Relaxed structures from a DFT study of the gas-phase ligand exchange RuCl2(CO)3 + Al(CH3)3 → Ru(CH3)Cl(CO)3 + Al(CH3)2Cl

They can include metastable forms and fragments. Learned potentials proposed many of the starting structures.

The products' complex (1 Al, 6 C, 2 Cl, 9 H, 3 O and 1 Ru atoms, singlet), relaxed in ωB97X-D3(BJ):
22
pbc="F F F"
Ru -0.013 1.635 -0.345
C 1.642 2.264 0.638
O 2.563 2.629 1.185
C -1.162 2.989 0.251
O -1.893 3.787 0.603
C 0.318 2.539 -1.952
O 0.493 3.062 -2.947
Cl 1.278 -0.316 -1.124
Cl -0.564 0.247 1.617
Al 0.481 -1.529 0.637
C -0.876 -2.753 -0.021
H -1.631 -2.236 -0.635
H -0.431 -3.549 -0.643
H -1.407 -3.249 0.81
C -1.714 0.825 -1.321
H -1.37 0.05 -2.023
H -2.325 1.549 -1.882
H -2.354 0.351 -0.562
C 2.004 -1.998 1.754
H 1.682 -2.443 2.711
H 2.658 -2.736 1.256
H 2.623 -1.117 1.991

An intermediate (1 Al, 6 C, 2 Cl, 9 H, 3 O and 1 Ru atoms, singlet), relaxed in ωB97X-D3(BJ):
22
pbc="F F F"
Ru 0.056 1.621 0.374
C 1.514 2.361 1.301
O 2.389 2.794 1.881
C -0.949 3.303 0.403
O -1.555 4.256 0.45
C 0.846 1.88 -1.344
O 1.33 2.02 -2.363
Cl -0.915 1.129 2.481
Cl -1.937 0.672 -0.729
Al -0.643 -1.105 -0.356
C 1.197 -0.282 0.625
H 0.79 -1.262 0.966
H 1.724 -0.041 1.557
H 1.946 -0.49 -0.15
C -1.565 -2.302 0.864
H -2.513 -2.651 0.419
H -1.812 -1.787 1.807
H -0.972 -3.199 1.109
C 0.151 -1.636 -2.055
H -0.624 -2.047 -2.725
H 0.637 -0.807 -2.597
H 0.908 -2.427 -1.916

The reactants' complex (1 Al, 6 C, 2 Cl, 9 H, 3 O and 1 Ru atoms, singlet), relaxed in ωB97X-D3(BJ):
22
pbc="F F F"
Ru -1.698 -1.8 -0.664
C -0.104 -2.707 -0.483
O 0.844 -3.305 -0.322
C -0.925 -0.586 -1.974
O -0.531 0.076 -2.8
C -2.312 -3.055 -1.991
O -2.689 -3.813 -2.741
Cl -1.332 -0.281 1.079
Cl -2.996 -3.01 0.798
Al 0.592 1.192 0.717
C 0.946 1.629 2.599
H 0.083 2.116 3.085
H 1.199 0.737 3.198
H 1.797 2.328 2.69
C -0.222 2.604 -0.393
H -0.57 2.301 -1.394
H 0.515 3.413 -0.554
H -1.08 3.064 0.127
C 1.885 -0.05 -0.128
H 2.841 0.496 -0.237
H 2.105 -0.915 0.522
H 1.653 -0.433 -1.136
